Computed values

CuK₄O₆Te in P1̄, No. 2 was studied in r2SCAN+U, where its maximum zone-center phonon frequency without the nonanalytic correction equals 636 cm-1, its strongest IR peak intensity normalized to the sum of all IR intensities equals 15 %, its IR intensity of the strongest mode equals 760 km/mol per formula unit and its ΣI_IR/V (all modes) equals 28.69 km/mol per Å³. Within DFT-r2SCAN, CsNdO2 in P63/mmc is found to have a maximum zone-center phonon frequency without the nonanalytic correction of 451 cm-1, a frequency of the most intense Raman mode in the 120–400 cm⁻¹ range of 330 cm-1, a dS/dΩ of the strongest Raman line within 120–400 cm⁻¹ of 99.0 10⁻⁹ per cm and steradian, a fraction of the full spectrum's integrated Raman intensity due to the strongest line from 120 to 400 cm⁻¹ of 90 % and a combined scattering efficiency of all Raman peaks from 120 to 400 cm⁻¹ (longitudinal optical phonons omitted) of 110.0 10⁻⁹ per cm and steradian. Na4Cu3FeO8 in R-3m was studied in r2SCAN+U, where its maximum zone-center phonon frequency without the nonanalytic correction equals 568 cm-1, its strongest IR peak intensity normalized to the sum of all IR intensities equals 71 %, its IR intensity of the strongest mode equals 5513 km/mol per formula unit, its ΣI_IR/V (all modes) equals 47.97 km/mol per Å³ and its wavenumber of the most intense infrared absorption band equals 384 cm-1. O₈Ru₃Sr₂ in C2/m, No. 12 was studied in DFT-r2SCAN, where its maximum zone-center phonon frequency without the nonanalytic correction equals 620 cm-1, its strongest IR peak intensity normalized to the sum of all IR intensities equals 30 %, its IR intensity of the strongest mode equals 3532 km/mol per formula unit and its ΣI_IR/V (all modes) equals 66.12 km/mol per Å³. Within r2SCAN+rVV10, AgInGeSe4 in I-4 is found to have a maximum zone-center phonon frequency without the nonanalytic correction of 277 cm-1, a strongest IR peak intensity normalized to the sum of all IR intensities of 30 %, an IR intensity of the strongest mode of 318 km/mol per formula unit and a ΣI_IR/V (all modes) of 5.88 km/mol per Å³. Within DFT-r2SCAN, O₈SiTi₃ in I4̄2m, No. 121 is found to have a maximum zone-center phonon frequency without the nonanalytic correction of 895 cm-1, a dS/dΩ of the strongest Raman line within 120–400 cm⁻¹ of 307.7 10⁻⁹ per cm and steradian, a fraction of the full spectrum's integrated Raman intensity due to the strongest line from 120 to 400 cm⁻¹ of 16 % and a combined scattering efficiency of all Raman peaks from 120 to 400 cm⁻¹ (longitudinal optical phonons omitted) of 990.9 10⁻⁹ per cm and steradian. Within r2SCAN+U, rhombohedral BiFeO3 in R3c is found to have a maximum zone-center phonon frequency without the nonanalytic correction of 654 cm-1. Experiment gives it a highest zone-centre phonon of 525 cm⁻¹ (rhombohedral R3c, bulk sample, E mode, Raman spectroscopy). C₄N₄Te in P2₁2₁2₁, No. 19 was studied in DFT-r2SCAN, where its maximum zone-center phonon frequency without the nonanalytic correction equals 2287 cm-1, its frequency of the most intense Raman mode in the 120–400 cm⁻¹ range equals 324 cm-1, its dS/dΩ of the strongest Raman line within 120–400 cm⁻¹ equals 308.6 10⁻⁹ per cm and steradian, its fraction of the full spectrum's integrated Raman intensity due to the strongest line from 120 to 400 cm⁻¹ equals 7 % and its combined scattering efficiency of all Raman peaks from 120 to 400 cm⁻¹ (longitudinal optical phonons omitted) equals 604.5 10⁻⁹ per cm and steradian. Within DFT-r2SCAN, Ga₂RuY in Pnma, No. 62 is found to have a maximum zone-center phonon frequency without the nonanalytic correction of 274 cm-1, a frequency of the lowest-lying optical mode of 71 cm-1 and a frequency of Y vibrating in phase with its periodic images of 133.9 cm-1. Within DFT-r2SCAN, La₂O₇Sn₂ in P1̄, No. 2 is found to have a maximum zone-center phonon frequency without the nonanalytic correction of 733 cm-1, a dS/dΩ of the strongest Raman line within 120–400 cm⁻¹ of 48.1 10⁻⁹ per cm and steradian, a fraction of the full spectrum's integrated Raman intensity due to the strongest line from 120 to 400 cm⁻¹ of 4 % and a combined scattering efficiency of all Raman peaks from 120 to 400 cm⁻¹ (longitudinal optical phonons omitted) of 463.4 10⁻⁹ per cm and steradian. inverse trirutile Cr₂O₆W in P4₂/mnm, No. 136 was studied in r2SCAN+U+rVV10, where its maximum zone-center phonon frequency without the nonanalytic correction equals 867 cm-1, its strongest IR peak intensity normalized to the sum of all IR intensities equals 34 %, its IR intensity of the strongest mode equals 3976 km/mol per formula unit, its ΣI_IR/V (all modes) equals 126.60 km/mol per Å³ and its wavenumber of the most intense infrared absorption band equals 617 cm-1. Sb4O5Br2 in P21/c was studied in r2SCAN+rVV10, where its maximum zone-center phonon frequency without the nonanalytic correction equals 837 cm-1, its frequency of the most intense Raman mode in the 120–400 cm⁻¹ range equals 265 cm-1, its dS/dΩ of the strongest Raman line within 120–400 cm⁻¹ equals 465.5 10⁻⁹ per cm and steradian, its fraction of the full spectrum's integrated Raman intensity due to the strongest line from 120 to 400 cm⁻¹ equals 14 % and its combined scattering efficiency of all Raman peaks from 120 to 400 cm⁻¹ (longitudinal optical phonons omitted) equals 1447.6 10⁻⁹ per cm and steradian. BaFeN2 in Cmce was studied in DFT-r2SCAN, where its maximum zone-center phonon frequency without the nonanalytic correction equals 773 cm-1, its strongest IR peak intensity normalized to the sum of all IR intensities equals 36 %, its IR intensity of the strongest mode equals 1205 km/mol per formula unit, its ΣI_IR/V (all modes) equals 53.15 km/mol per Å³ and its wavenumber of the most intense infrared absorption band equals 754 cm-1. GaVO4 in I-4 was studied in DFT-r2SCAN, where its maximum zone-center phonon frequency without the nonanalytic correction equals 983 cm-1, its dS/dΩ of the strongest Raman line within 120–400 cm⁻¹ equals 92.3 10⁻⁹ per cm and steradian, its fraction of the full spectrum's integrated Raman intensity due to the strongest line from 120 to 400 cm⁻¹ equals 28 % and its combined scattering efficiency of all Raman peaks from 120 to 400 cm⁻¹ (longitudinal optical phonons omitted) equals 195.6 10⁻⁹ per cm and steradian. Within DFT-r2SCAN, ScHf2Sn in Cmcm is found to have a maximum zone-center phonon frequency without the nonanalytic correction of 233 cm-1, a frequency of the lowest-lying optical mode of 72 cm-1 and a frequency of Sc vibrating in phase with its periodic images of 203.3 cm-1. Within r2SCAN+rVV10, CsSm2CuSe4 in Cmcm is found to have a maximum zone-center phonon frequency without the nonanalytic correction of 205 cm-1.